Simulation summary

HfN (Fm-3m), randomly distributed Cu_Hf substitutional defects, defect-to-lattice-site ratio 12.0:100, corresponding to 24% of the hafnium positions by LDA on PBEsol geometries (remark: the lattice partly rebuilt itself on relaxing; not fully relaxed) => N(EF) 0.15 states/(eV atom)
Ir36Ta24N40 in amorphous form, quenched from the melt by DFT (PBEsol) (remark: some light atoms bonded to each other; its elements have begun to separate, so it may depend on the cell's size; not fully relaxed; a learned potential made the glass) => electronic density of states at the Fermi energy 0.45 states/(eV atom)
Ta36Ti24N40 in amorphous form, quenched from the melt by DFT (PBEsol) (remark: one sample is partly crystalline; a learned potential made the glass) => electronic density of states at the Fermi energy 0.46 states/(eV atom)
TiSi2 (Fddd), free-standing 1.24 nm thick (010) film, with a the shortest axis and c the longest, 18 atomic layers, both faces Si-terminated and cut 0.72 Å above the next Ti layer, with 4.9 F atoms/nm² adsorbed in an ordered layer on the top face by r2SCAN meta-GGA => density of states at the Fermi energy per conductor atom 0.387 states/(eV atom)
Mo (Im-3m), randomly distributed S_Mo substitutional defects, 6.0 defects per 100 lattice sites by LDA on PBEsol geometries => N(EF) 0.65 states/(eV atom)
Cu (Fm-3m), randomly placed Mg atoms on Cu sites, 12.0 per 100 lattice sites by r2SCAN on PBEsol geometries => N(EF) 0.27 states/(eV atom)
RhAl (Pm-3m), randomly placed Mg atoms on Al sites, 11.8 per 100 lattice sites, or 24% of the Al sites by r2SCAN on PBEsol geometries => N(EF) 0.18 states/(eV atom)
CoSi2 (Fm-3m), randomly distributed Ar_Co substitutional defects, defect-to-lattice-site ratio 5.8:100, corresponding to 17% of the cobalt positions by r2SCAN on PBEsol geometries (remark: the lattice partly rebuilt itself on relaxing; a cell changed shape, which a film might not allow) => N(EF) 0.25 states/(eV atom)